TiHf2NbO8 in Pmmm (-2.4% biaxial strain in the (100) plane) was studied in SCAN (remark: doubtful), where its density of electronic states g(E) within roughly 0.4 eV on either side of the Fermi level equals 0.266 states/eV per atom and its near-E<sub>F</sub> spin polarization equals 41.27 %. Within HSE06@PBE, PbZrO3 in Amm2 is found to have a computed minimum vertical band gap of 3.955 eV. NiSr<sub>2</sub>TeO<sub>6</sub> in #124 was studied in r2SCAN meta-GGA (remark: not the ground state), where its total magnetic moment per atom equals 0.19 μB per atom. NbSiC2 in R3m was studied in MACE-MPA-0 (machine-learned potential), where its bulk elastic modulus equals 157 GPa. Within DFT (PBEsol), Ti<sub>2</sub>PbSrO<sub>6</sub> in #38 (under biaxial strain of -3% in the (001) plane) is found to have a volume per atom of 12.8 Å³ per atom. Within MACE-MPA-0 (machine-learned potential), Ni<sub>6</sub>CoMn in #25 is found to have a G<sub>VRH</sub> of 82.85 GPa and an isotropic Young's modulus in the Voigt–Reuss–Hill (VRH) scheme of 216.4 GPa. Within MACE-MPA-0 (machine-learned potential), Al2LuO6Y in Pm (remark: without LO-TO splitting) is found to have a highest Γ-point phonon frequency of 641 cm-1. ordered Ba<sub>0.5</sub>Ca<sub>0.5</sub>RuO<sub>3</sub> in #121 (in the SrCaRu<sub>2</sub>O<sub>6</sub> lattice) was studied in r2SCAN meta-GGA, where its total magnetic moment per atom equals 0.40 μB per atom.